DFT results

Formula; Space group; Case; Method; Remark; Isotropic ²⁹Si hyperfine parameter A_iso [MHz]; b(²⁹Si) (A∥ = a + 2b) [MHz]
diamond cubic Si; Fd-3m; Bi on Si's site, charge 0, spin 1/2, about Td symmetry, nucleus: Si with 4 Si at 2.36 Å, 5.91 Å from the atom with the most spin, mean of 24 alike; HSE06 hybrid DFT; "the cell is far too small for this state; rough, as it's sensitive to the k-mesh; the isotropic part lacks core polarization"; -6.79; -0.14
β-Si3N4; P63/m; Cd on Si's site, charge 0, spin 1, about Cs symmetry, nucleus: Si with 4 N at 1.71 to 1.73 Å, 1.73 Å from the atom with the most spin, mean of 3 alike; r2SCAN on HSE06 geometries; the isotropic part lacks core polarization; 12.3; 0.18
HfSiO4; I41/amd; Fe on Hf's site, charge +1, spin 7/2, about C1 symmetry, nucleus: Si with 4 O at 1.60 to 1.66 Å, 3.32 Å from the atom with the most spin; DD-PBE0 on HSE06 geometries; the isotropic part lacks core polarization; 5.66; -0.32
4H-silicon carbide; -; O_C–C_Si center, 4H polytype, charge +1, spin 1/2, on the hexagonal site of C and the quasi-cubic site of Si, about Cs symmetry, nucleus: Si with 4 C at 1.88 to 1.93 Å, 3.04 Å from the atom with the most spin, mean of 2 alike; DD-PBE0 on HSE06 geometries; the isotropic part lacks core polarization; -24.5; -2.05
zincblende Si0.5Ge0.5; F-43m; Mn_i, an ordered alloy, charge 0, spin 3/2, about C3v symmetry, nucleus: Si with 4 Ge at 2.40 Å, 9.91 Å from the atom with the most spin, mean of 3 alike; r2SCAN on HSE06 geometries; "the ground state is unsure; the isotropic part lacks core polarization"; 3.21; 0.11
α-quartz silicon dioxide; P3221; S_O–N_O center, charge 0, spin 1/2, about C1 symmetry, nucleus: Si with 2 O at 1.61 to 1.62 Å, 1 N at 1.68 Å and 1 S at 2.09 Å, 1.68 Å from the atom with the most spin; HSE06 hybrid DFT; the isotropic part lacks core polarization; 36.1; -0.96
sinoite (disilicon dinitride oxide); -; Bi_Si, charge 0, spin 1/2, about C1 symmetry, nucleus: Si with 1 O at 1.61 Å and 3 N at 1.68 to 1.75 Å, 4.83 Å from the atom with the most spin; r2SCAN on HSE06 geometries; the isotropic part lacks core polarization; 7.33; -1.32